First-principles data

Crystal, Space group, Case, Functional, Result, experiment
rhombohedral GaAl3PSb3 (11-20), R3m, 4.2 Å thin film, r2SCAN, mean distance to the closest neighbouring atom 2.493 Å; film thickness t from the outermost nuclear positions 2.869 Å; closest atom–atom distance 2.287 Å, -
B2 neptunium arsenide, -, -, LDA (VWN), mean density of states in a window of roughly ±0.4 eV centred on EF 2.634 states/eV per atom; spin polarisation of the electronic states near the Fermi level 87.55 %; largest local spin magnetic moment μ_spin 3.516 μ_B, "NpAs (NaCl type, Fm-3m): ordered moment = 2.5 μB (for Np)"